transition-state theory on rev-vdW-DF2//r²SCAN+rVV10 run on β-Si3N4(0001) with 6.0 OH and 6.0 NH per nm², bis(ethylcyclopentadienyl)ruthenium adsorbed on a full inhibitor layer of bis(dimethylamino)dimethylsilane (bound by SiMe2(NMe2)2 + H* → SiC4H12N* + C2H7N; 2.0 per nm²), 1.50 nm² cell, gas at 10 Pa (remark: not checked against measurements; the slab has a lower form; with estimated vibrations) finished: log10 of the equilibrium fractional coverage by the intact molecule, ignoring reactions (250 °C) = -10.0